crystal	space group	case	theory	remark	E_form [eV]
IrIn₂O₆	Pnnm, no. 58	neutral interstitial fluorine atom (Fᵢ), 36 atoms per supercell, pure elements as reference	SOGGA	doubtful: it includes the strain energy of another functional's geometry	-0.47
SrZrCu₁₀	Pmmm, no. 47	neutral copper vacancy (V_Cu) (site 2 of 5), 24 atoms per supercell, pure elements as reference	BEEF-vdW	doubtful: it includes the strain energy of another functional's geometry	0.85
CdHg2Te3	Pmm2	neutral Cd vacancy, 24-atom cell, from the pure elements	r²SCAN	-	2.44
Ga6NP5	C222	neutral Ga vacancy (next to 1 N), 24-atom cell, from the pure elements	LDA	doubtful: it includes the strain energy of another functional's geometry	4.01
NaBa₃NbO₆	R3̄c, no. 167	neutral barium self-interstitial (Baᵢ), 44 atoms per supercell, pure elements as reference	HSE06	doubtful: it includes the strain energy of another functional's geometry	4.99
In₄Ga₂P₃Sb₃	C2, no. 5	neutral gallium vacancy (V_Ga), 24 atoms per supercell, pure elements as reference	GGA-PBEsol	doubtful: it relaxed to a cell whose proportions differ from the given one's by over 8%	2.18
AsOF	Pna2₁, no. 33	neutral fluorine vacancy (V_F), 24 atoms per supercell, pure elements as reference	r2SCAN+D3(BJ)-ATM	doubtful: it includes the strain energy of another functional's geometry	4.28
La₂TiIr₃Si₄	P4̄m2, no. 115	neutral iridium vacancy (V_Ir) (5-fold site), 30 atoms per supercell, pure elements as reference	rev-vdW-DF2	doubtful: it includes the strain energy of another functional's geometry	2.18